DFT results

Formula & Symmetry & Case & Theory & Result \\
\hline
W2SSeTe2 & P3m1, No. 156 & - & HSE06 & theoretical largest spacing between adjacent energy levels near the Fermi level 0.939 eV; theoretical electronic gap between occupied and empty levels 0.939 eV \\
LaF$_{2}$I & R$\bar{3}$m & neutral fluorine vacancy defect (6-fold site), cell size N$_{atoms}$ = 32 & r²SCAN & M$_{tot}$ per cell 1 Bohr magnetons; largest atomic spin magnetic moment 0.095 Bohr magnetons \\